formula; space group; system; functional; remark; result; observed
Ba₂SrTeO₆; R3̄, no. 148; nitrogen at the oxygen position; DD-RSH-CAM; -; "transition level above valence band (+3/+2) 0.88 eV; transition level below conduction band (+3/+2) 6.11 eV; transition level above valence band (+2/+1) 2.56 eV; transition level below conduction band (+2/+1) 4.43 eV; transition level above valence band (+1/0) 2.75 eV; transition level below conduction band (+1/0) 4.25 eV"; -
La3CuSnSe7; P63; (10-10) surface, ending in Se over Se and La; r2SCAN+rVV10; -; tensile surface stress averaged over directions 1.1 N/m; -
Bi₇Ta₃O₁₈; P1, no. 1; lead at the bismuth position, lattice site 1a (0.9 0.7 0.41), growth environment most favourable for its incorporation; r2SCAN with HSE06 band edges; -; formation energy with Fermi level at valence band top (charge -1) 1.84 eV; -
BaPt₂Sb₂; C2/m, no. 12; (111̄) surface plane, a half-occupied layer of Ba termination above Pt; DFT (r2SCAN); -; surface energy 0.7 J/m2; -
Zn2SnO4; Cmmm; (310) surface, ending in half a plane of O over Zn, half a plane of O and Sn, from the bulk band edges; DFT (r2SCAN); -; electron affinity 6.5 eV; Zn2SnO4 (Fd-3m): electron affinity = 4.1 eV
Ba₂BiSbO₆; R3̄, no. 148; dysprosium at the bismuth position; hybrid DFT (HSE06); 4f levels left out; "transition level above valence band (0/-2) 2.80 eV; transition level below conduction band (0/-2) 0.06 eV"; -
Cd₄BeS₅; I4̄, no. 82; vanadium at the cadmium position; r2SCAN with HSE06 band edges; -; "unpaired electrons (charge +2) 1; unpaired electrons (charge +1) 2; unpaired electrons (charge 0) 3"; -
Ag₃BiO₃; I4₁, no. 80; bismuth vacancy, Wyckoff position 8b (0.1, 0.78, 0.63), chemical potentials fixed by the host's decomposition products; r2SCAN with HSE06 band edges; -; "formation energy with Fermi level at valence band top (charge +1) 1.48 eV; formation energy with Fermi level at valence band top (charge -1) 2.86 eV; formation energy with Fermi level at valence band top (charge -3) 5.69 eV"; -
Ru₃Al₂B₂; Cmmm, no. 65; neutral boron vacancy, B-rich limit; DFT (r2SCAN); -; "unrelaxed formation energy -0.88 eV; change of net moment 0.0 μB"; -
CdSnGeAsP; P1; (010) surface, ending in Ge over SnP; DFT (r2SCAN); -; work function 4.4 eV; -
NiS6F2; C2/m; (010) surface, ending in F over 2 S; r2SCAN+rVV10; -; tensile surface stress averaged over directions 0.2 N/m; -
Ba₃Ti₂O₇; Fmm2, no. 42; oxygen self-interstitial; r2SCAN with HSE06 band edges; -; "transition level above valence band (+1/0) 0.95 eV; transition level below conduction band (+1/0) 2.92 eV; transition level above valence band (0/-2) 2.31 eV; transition level below conduction band (0/-2) 1.56 eV"; -
Ag₂CdSiTeS₃; Cm, no. 8; (110) surface plane, a half-occupied layer of Te termination above Cd, from the bulk band edges; hybrid DFT (HSE06); -; electron affinity 4.1 eV; -
orthorhombic Y2TiO5; Pnma; Mg on Y's site, site 4c at 0.12 0.25 0.22; r2SCAN with HSE06 band edges; -; emission width at 300 K (electron capture at charge 0) 0.68 eV; -
BaAg₂SnSeS₃; P1, no. 1; barium vacancy; r2SCAN+rVV10 with HSE06 band edges; -; "transition level above valence band (0/-1) 0.04 eV; transition level below conduction band (0/-1) 1.17 eV; transition level above valence band (-1/-2) 0.17 eV; transition level below conduction band (-1/-2) 1.04 eV"; -
Al₄SnSe₇; Pc, no. 7; nitrogen at the selenium position, lattice site 2a (0.21 0.24 0.93), growth environment most favourable for its incorporation; r2SCAN+rVV10 with HSE06 band edges; further charges may be stable; formation energy with Fermi level in mid gap 1.20 eV; -